Simulation summary

Formula & Method & Remark & Result \\
\hline
Pm-3n Mo3Si(110) on F-43m InP(110) & r2SCAN+rVV10 & this method failed a lab check: work of separation & ideal work of separation (W$_{sep}$) 3.22 J m⁻² \\
Al (111) grown on MoP (10$\bar{1}$1) & r2SCAN+rVV10 & - & ideal work of separation (W$_{sep}$) 3.09 J m⁻²; shortest interfacial contact distance 2.48 Å; contact potential difference -0.287 eV \\